Computed values

We ran GGA-PBE on AuPt (P4/mmm) and found that its energy of mixing from Pt and Au in the Fm-3m structure is 79.05 meV/atom.